First-principles data

a-InGaZnO4 cooled at a rate of 270 × 10¹² K/s, O atom (neighbours Ga at 1.87 Å (which has 4 O), Ga at 1.88 Å (4 O), In at 2.13 Å (4 O)), quenched structure 1, no defects by HSE06 ΔSCF on r²SCAN geometries (remark: not checked against measurements; a learned potential made the glass) => core-level O 1s binding-energy shift (relative to its element's mean in the defect-free film) 0.83 eV